First-principles data

| crystal | case | functional | remark | ΔEB(Cd 3d) relative to Cd_Si (q = -2) [eV] | core-hole screening contribution to the Cd 3d binding-energy shift with respect to substitutional Cd_Si with charge -2 [eV] |
|---|---|---|---|---|---|
| silicon-I | Cdᵢ center, charge +2, atom: Cd with 10 Si at 2.53 to 2.82 Å, part of the defect | r2SCAN ΔSCF | such values missed their lab check, which had only other elements; one k-point can split like atoms by about 0.3 eV; less sure, as charge may have moved towards the hole | 3.27 | 0.19 |